First-principles data

Formula & Symmetry & Case & Functional & Remark & Result \\
\hline
amorphous In-Zn oxide (In:Zn = 1:2) & - & H atom (of a hydroxyl; nearest O at 0.966 and 2.45 Å; its O has Zn at 2.07 Å (which has 4 O), In at 2.16 Å (5 O), In at 2.20 Å (6 O)) at interstitial H (charge +1; as a hydroxyl; nearest metals Zn at 2.5 Å, Zn at 2.6 Å, In at 2.6 Å, In at 2.6 Å and Zn at 2.8 Å) & r2SCAN meta-GGA & such values missed their lab check, which had only other elements; a learned potential made the glass & ²H quadrupolar coupling constant (C_Q) 0.301 MHz; quadrupolar asymmetry parameter ηQ 0.01 \\
the aqueous reaction H2O + H8Si4 (SMILES [SiH2]1[SiH2][SiH2][SiH2]1) → SiH2(OH)(SiH2SiH2SiH3) & - & undissociated molecules at 1 mol/L in pure water, no explicit solvent & r2SCAN-D4/SMD//B3LYP-D4 & checked against only a few measurements & free energy of reaction ΔGr (T = 25 °C) -90.6 kJ/mol \\
pristine copper (111) substrate & - & surface Cu atom (bonded to H and 9 Cu, and to Si of the adsorbate; level with the adsorbate-free surface's top heavy atom; one of 3 alike) beside intact adsorbed Si3H8, coverage 1.14 per nm² & r2SCAN ΔSCF on r2SCAN+rVV10 geometries & its lab check passed, but had no case like this; partly dissociated, with a bond stretched by over 18% & Cu 2p3/2 core-level binding energy (CLBE, Fermi-level reference, aligned to one measured peak) 933.24 eV; XPS chemical shift of Cu 2p3/2 from the substrate component 0.43 eV; initial-state contribution to the substrate-referenced copper 2p3/2 binding-energy shift 0.61 eV; core-hole screening contribution to the Cu 2p3/2 BE shift relative to the substrate signal -0.18 eV \\
α-cristobalite SiO2(101) with 4.9 single silanols per nm² & - & N atom (in a molecule with no bond to the surface; bonded to 2 N; accepting 2 H bonds from O) of intact adsorbed benzotriazole, coverage 0.61 per nm² & PBEsol ΔSCF on r2SCAN+rVV10 geometries & not checked against measurements & core-level N 1s binding-energy shift (relative to N bonded to 2 N in gaseous benzotriazole) 0.16 eV \\
C substituting for Si at the coincidence interface of tetragonal WSi2(110) with Si-terminated 3C-SiC(111) & - & one solute atom per 0.71 nm², matched at 4:9 surface cells, rotated by 0.2°, SiC strained by -1.7% and -2.5% & DFT (PBEsol) & not checked against measurements; an idealized interface, with no sites tried inside the SiC; a lower, rearranged form isn't counted & impurity segregation energy at the most favourable site with respect to a substitutional lattice site in bulk WSi₂ (negative = exothermic) -1.34 eV \\
bulk NiCl2 & R-3m & etch reaction NiCl2(s) + CH3COOH(g) → NiCl(CH3COO)(g) + HCl(g) & r2SCAN+rVV10 & - & ΔE_rxn per atom removed (overall reaction) 2.75 eV \\
amorphous Ta₃₆Si₁₄N₅₀ with one added Rh atom & - & relaxed from the largest voids, mean over sites & r2SCAN meta-GGA & a learned potential made the glass & q_Bader(Rh) at the lowest-barrier saddle point -0.43 e; Bader volume of Rh at the saddle point of the lowest-barrier hop 18.6 Å³; on-site magnetic moment of rhodium at the saddle point of the lowest-activation-energy hop 0.0 μB; nearest-neighbor distance of Rh at the saddle point of the lowest-barrier hop 2.11 Å \\
cyclo[CH(SiH₃)CHCHCHCH]* on Si-terminated hexagonal MoSi₂(101̄1) & - & - & rev-vdW-DF2 & - & ΔZPVE on adsorption 0.03 eV; q_ads (Bader) -1.07 e; work function shift on adsorption at 1 adsorbate per 1.07 nm² -0.50 eV; highest harmonic vibrational frequency of the adsorbate 3106 cm^-1 \\
reaction Co(CH2CHCH2)(CO)3(g) + SiH3CH3(g) → CoSi(s) + C2H4(g) + C2H2(g) + 3 CO(g) + 5/2 H2(g) & - & - & RPBE//rev-vdW-DF2 & this method missed its lab check, putting depositions too far uphill & electronic energy of reaction 4.07 eV; ΔG_rxn (200 °C, each gas at 1 bar) 0.08 eV; ΔG_rxn (300 °C, each gas at 1 bar) -0.64 eV; ΔG_rxn (400 °C, each gas at 1 bar) -1.36 eV \\
step in which adsorbed H₂O and adsorbed F react to give adsorbed HF and adsorbed OH on Mo(111) & - & - & harmonic transition-state theory on r2SCAN+rVV10//rev-vdW-DF2 & the same calculation in rev-vdW-DF2 missed its lab check on barriers & log10 of the reverse rate constant in s⁻¹ at 300 °C, per site at unit coverages 11.4 \\
non-crystalline InGaZnO₄ & - & Zn atom (bonded to 4 O; 2.91 Å from the defect) at an O vacancy holding one H (charge -1; as H on metal; the missing O was bonded to 1 Ga and 2 Zn; nearest metals Zn at 1.9 Å, Ga at 2.0 Å, Zn at 2.1 Å, Ga at 2.6 Å and Zn at 2.9 Å) & r2SCAN meta-GGA & such values missed their lab check; a learned potential made the glass; metals trap two of the electrons, and in HSE06 such forms are almost never as stable as charge +1; includes a lasting rearrangement of the glass & ⁶⁷Zn quadrupole coupling constant (C_Q) -9.0 MHz; quadrupolar asymmetry parameter ηQ 0.52 \\
cubic elemental silicon & Fd3̄m, no. 227 & interstitial C at the perfect 60° dislocation, Burgers vector 1/2⟨110⟩, line along ⟨110⟩, glide plane (111), core structure: glide set, with a 5/7 ring and its core atoms paired along the line, one defect per 15.4 Å of line & r2SCAN meta-GGA & - & dNN(C) at the dislocation core, q = 0 1.8 Å; Löwdin atomic charge of C at the dislocation core (defect charge state 0) -0.98 e; distance from the dislocation core center to the most stable site, q = 0 2.0 Å; ΔV/V (Voronoi) of its most favorable site in the clean core (q = 0) 3.8 % \\
H:Si₀.₅Ge₀.₅(100)-(2×1) with both atoms of every dimer singly H-terminated & - & C atom (in C3H7O; bonded to 3 H and C; one of 2 alike) of reacted acetone (turned into C3H7O (with H from the slab, on Si)), coverage 0.82 per nm² & r2SCAN on r2SCAN+rVV10 geometries & one random arrangement of the alloy; other products may be lower & ground-state q_Bader(C) 0.01 e; net Bader charge of the core-ionized carbon atom, core-hole charge included -1.10 e; Bader electrons gained by the adsorbate upon core-hole creation (overestimates the charge transfer) 0.12 \\
the gas-phase reaction HfCp(OMe)3 → HfCp(OMe)2 + OMe & - & - & ωB97M-V//PBE0-D3(BJ) & not checked against measurements & bond strength as the dissociation enthalpy at T = 298 K 463.1 kJ/mol; Gibbs free energy of reaction at 298 K and 1 bar 411 kJ/mol; Gibbs free energy of reaction at 500 K and 1 bar 374 kJ/mol; Gibbs free energy of reaction at 700 K and 1 bar 336 kJ/mol \\
ferroelectric lithium metaniobate & - & P interstitial (Pᵢ) & r2SCAN with HSE06 band edges + a polaron self-interaction correction & a lower state may be missing & zero-phonon energy for hole capture at a centre of charge +2 4.27 eV; lattice reorganization energy λ (h⁺ capture, initial q = +2) 0.63 eV; ⟨ħω⟩ (h⁺ capture, initial q = +2) 88 meV; lower bound on the electron–phonon coupling strength (Huang–Rhys S) for hole capture at defect charge +2 7.2; classical barrier for nonradiative hole capture in charge state +2 5.23 eV; luminescence band width at room temperature for capture of a hole by the defect with charge +2 0.58 eV \\
pristine (0001) facet of Ru & - & ordered monolayer of the phosphonic acid C2H7O3P (R-PO(OH)2 → RPO3H* + ½ H2, R = ethyl), 3.17 molecules per nm², 1 per cell & rev-vdW-DF2 & this kind of calculation missed its lab check & ML thickness (top atom of uncoated substrate to top atom of film, leaving out H) 4.9 Å \\
wurtzite AlN with 8.33% Ca and 8.33% Zr on the cation sublattice & - & (0001) film at 0% biaxial strain, one quasi-random Al40Ca4Zr4N48 cell & DFT (PBEsol) & not checked against measurements & clamped static relative permittivity perpendicular to the c axis 9.57; ε∥(0) for E ∥ c at fixed strain 12.11 \\
monoclinic HfO2 & P21/c & interstitial C, charge -1, spin 1/2, about C1 symmetry, nucleus: O with 4 Hf at 2.12 to 2.32 Å, 2.64 Å from the atom with the most spin & HSE06 hybrid DFT & this charge is never the stable one & ¹⁷O principal hyperfine coupling constant (smallest in magnitude) -2.21 MHz; ¹⁷O HFC principal value Aii (second largest in magnitude) -2.38 MHz; largest-magnitude principal value of the ¹⁷O hyperfine tensor -10.5 MHz; core spin-polarisation contribution to A_iso(¹⁷O) 1.84 MHz \\
TiO₂ in the rutile structure & - & (100) film strained 50% of the way to the lattice of RhO2, space group Pnn2 & r2SCAN+rVV10 & not checked against measurements & average bond length dav of Ti 1.959 Å; shortest Ti–ligand distance 1.925 Å; effective CN of Ti atoms 5.9; largest titanium shift from the ideal position 0.05 Å; largest oxygen shift from the ideal position 0.01 Å \\
W_4 cluster on the clean Ti-terminated TiN(111) surface & - & unreacted with the surface & r2SCAN+rVV10 & this method missed its lab check; the program warned about an electronic state; the slab's magnetism may be an artefact & energy of the heaped or upright form less the flat-lying form 1.44 eV \\
gas-phase dissociation HfCpF3 → HfCpF2 + F & - & - & PBE0-D3(BJ)//ωB97X-D3(BJ) & not checked against measurements & D_0 6.57 eV \\
Cu2O(100) with 5.6 bridging OH per nm² (a model of copper's native oxide) & - & reaction C4H9S* → C4H8 + SH* at a full inhibitor layer of butanethiol (bound by BuSH + OH* → C4H9S* + H2O; 5.6 per nm²), 1.43 nm² cell & r2SCAN+rVV10 & this method missed its lab check on layers' densities and losses & activation barrier 2.48 eV; reaction energy to the adsorbed products 1.03 eV; reaction energy to the separated products 1.50 eV; by-product desorption energy 0.47 eV \\
one Au atom on a free-standing 1H-WS₂ sheet with an O impurity on one S site of the upper surface & - & - & rev-vdW-DF2 on r2SCAN+rVV10 geometries & the same calculation in r2SCAN+rVV10 missed its lab check & adsorption energy at the most stable site, relative to the isolated atom (positive = bound) 0.81 eV; transition-state energy for penetration relative to the free atom 6.08 eV; most favourable site energy, adatom on the perfect sheet taken as zero 0.01 eV; energy at the top of the pass-through path measured from the adatom state on the pristine monolayer 6.90 eV \\
gas-phase dissociation GeH2(iPr) → GeH(iPr) + H & - & - & r2SCAN-D4//ωB97X-D3(BJ) & not checked against measurements & D_0 2.56 eV \\